PdInTiTe$_{3}$ (space group P2$_{1}$/m)
functional: r2SCAN+rVV10
CIE L*: 75
a* (CIELAB colour): -2
CIELAB b*: 2
CIELAB chroma: 3

La$_{2}$AuGa$_{7}$ (space group P-4m2)
functional: r²SCAN
real part of the dielectric constant at a wavelength of 633 nm: -3.7
ε$_{2}$ at 633 nm: 30

Y3Ag (space group P4/mmm)
functional: r²SCAN
G: 30.4 GPa
Young modulus: 75.8 GPa
Poisson's ratio ν: 0.24
density ρ: 5.36 g/cc
incompressibility K: 49.4 GPa
universal elastic anisotropy (A$_{U}$): 0.19

Cs2CeCl6 (space group P-3m1)
functional: HSE06
theoretical VBM–CBM gap: 3.21 eV

NbW$_{6}$Mo$_{5}$ (space group Immm)
functional: r²SCAN
mean Bader atomic volume of niobium: 13.5 Å3
mean Bader atomic volume of tungsten: 17.0 Å3
mean Bader atomic volume of molybdenum: 15.2 Å3

FeRh6Pt5 (space group Immm)
functional: r²SCAN
⟨q$_{Bader}$⟩(Fe): 0.88 e
⟨q$_{Bader}$⟩(Rh): 0.08 e
⟨q$_{Bader}$⟩(Pt): -0.27 e

C$_{8}$H$_{6}$CuN$_{3}$ (space group P2$_{1}$/c)
functional: r2SCAN + SOC
spin splitting of the valence band: 0.00 meV
valence-band spin-splitting coefficient α: 0.00 eV Å
conduction-band spin splitting: 0.00 meV
conduction band spin splitting parameter α$_{c}$: 0.00 eV Å

nickel antimony sulfide (NiSbS) (space group P2$_{1}$/c)
functional: r²SCAN
g(E$_{F}$): 0.41 per eV per atom